DFT results

At the ωB97X-V level, the pre-reaction complex of the gas-phase protolysis RuO(OH)F3 + H2O → RuO(OH)2F2 + HF (singlet) shows a separation of the hydrogen and fluorine atoms between which the reaction forms a bond of 2.22 Å and a Mayer bond order (MBO) of the H–F bond created during the reaction of 0.00. At the ωB97X-D3(BJ) level, the product complex of the gas-phase protolysis RhF6 + CH3C(O)OH → Rh(CH3C(O)O)F5 + HF (quartet) shows a separation of the hydrogen and fluorine atoms between which the reaction forms a bond of 0.95 Å and a Mayer bond order (MBO) of the H–F bond created during the reaction of 0.89.